HSE06 predicts that a Tb substitutional on Zn in sphalerite zinc telluride (remark: 4f levels left out) has a trap level E$_t$ − E$_v$ (-1/+1) of 2.15 eV and a trap depth E$_c$ − E$_t$ (-1/+1) of 0.17 eV. r2SCAN predicts that the hexagonal HfSe (0001) surface (space group No. 187) (terminated by a half layer of Se over Hf) has a work function φ of 4.9 eV. r2SCAN with HSE06 band edges predicts that a vacancy on the O sublattice in orthorhombic Lu$_3$AlO$_6$ (space group No. 36) (on the 8b lattice site at 0.16, 0.02, 0.27) (remark: further charges may be stable) has an emission bandwidth at 300 K for hole capture by a center of charge +1 of 0.65 eV. HSE06 gives rhombohedral AlGeS (space group No. 166) a computed single-layer band gap of 1.02 eV. r2SCAN predicts that the monoclinic NiCr$_2$S$_4$ (100) surface (space group No. 12) (terminated by a half layer of Ni over S) has a computed surface bandgap E$_g$ of 0.00 eV. r2SCAN predicts that the double perovskite Sr$_2$YOsO$_6$ (010) surface (terminated by O over O and Sr) has a Δz of surface O (positive away from the slab center) of -0.35 angstrom. r2SCAN+rVV10 predicts that monoclinic MnTaTe$_4$ (space group No. 12) has a volume of 28 A^3/atom. r2SCAN with HSE06 band edges predicts that a N substitutional on O in monoclinic KPO$_3$ (potassium metaphosphate) (space group No. 14) (Wyckoff 4e, x = 0.16, y = 0.04, z = 0.14) has an unpaired electron number in the q = +1 state of 0.00, an unpaired electron number in the q = 0 state of 1 and an unpaired electron number in the q = -1 state of 0.00. r2SCAN+rVV10 gives the (10-11) surface of Ba5As3 (space group P63/mcm) (ending in Ba over As) a work function φ of 2.4 eV. HSE06 predicts that Cu in an interstitial position paired with an In substitutional in diamond cubic elemental silicon (space group No. 227) has a pair binding energy (positive means attraction) for In$_\text{Si}^{-1}$ + Cu$_\text{i}^{+1}$ ⇌ (In$_\text{Si}$-Cu$_\text{i}$)$^{0}$ of 0.55 eV. r2SCAN+rVV10 with HSE06 band edges predicts that a Li substitutional on Hg in tetragonal ordered Hg$_{0.5}$Zn$_{0.5}$Se (space group No. 122) (growth conditions giving the lowest defect formation energy) has an E$_{form}$ (E$_F$ at midgap) of 0.19 eV. HSE06 gives CdC4N2H4Cl2 (space group C2/m) a computed single-layer band gap of 3.39 eV.